DFT results

* Sc4PtTe in Pnma: r2SCAN incompressibility 81 GPa
* Cs2ScInF6 in Fm-3m: r2SCAN+rVV10 formation energy from the elements -3.35 eV/atom
* TiV3 in Fm-3m: r2SCAN (remark: the magnetic order is undecided) net magnetization 0.24 μ_B/atom
* ZnAuGaS3 in P1: HSE06 smallest HSE06 direct gap between the first and second conduction bands near the band edge (up to 5 eV) 1.27 eV
* silver tetracyanoborate in P-43m: r2SCAN+rVV10 incompressibility 40 GPa
* CaCu2O2 in I4_1/amd: PBE0 calculated bandgap energy 3.48 eV
* A15 trimolybdenum silicide in Pm-3n: r2SCAN, for the best-conducting or the mean polarisation (remark: above a zero of ε1 at 1.37 eV that is too damped to count) lowest plasmon resonance energy (max-conductivity or avg. polarization) 22.08 eV
* orthorhombic perovskite praseodymium indate: r2SCAN highest principal lattice thermal conductivity (LTC) at 300 K from an r2SCAN phonon BTE calculation 3.95 W m-1 K-1
* Nb5Ir in Cmmm: PBEsol electron-phonon resistivity ρ_e-ph at 300 K in the lowest-resistivity direction (SOC included) 8.19 micro-ohm cm, maximum-to-minimum directional resistivity ratio including the spin-orbit interaction 1.97, phonon contribution to the resistivity at 77 K (Ziman formula, spin-orbit effects included) 1.33 micro-ohm cm, temperature coefficient of the phonon-limited resistivity at 300 K with spin-orbit coupling 0.374 % per K, Drude electron collision time at 300 K with spin-orbit effects included 15.0 fs, unscreened plasma energy ħω_p (PBEsol, spin-orbit interaction included) 5.55 eV
* Fe2BiO in I4_1/amd: r2SCAN, for the best-conducting or the mean polarisation (remark: above a zero of ε1 at 0.74 eV that is too damped to count) lowest plasmon resonance energy (max-conductivity or avg. polarization) 13.07 eV
* Y2SiS in I4_1/amd: r2SCAN formation energy from the elements -1.62 eV/atom
* NiPdSi2 in Pmc2_1: r2SCAN, harmonic phonon cutoff frequency from r2SCAN 409 cm⁻¹, lowest cell-doubling phonon frequency (r2SCAN, negative if imaginary) 81 cm⁻¹, ratio of the frequencies just above and just below the lowest phonon gap in r2SCAN (1 for a gapless spectrum) 1.06, volumetric heat capacity at 298 K in the harmonic approximation (r2SCAN) 2.767 MJ/(m³·K)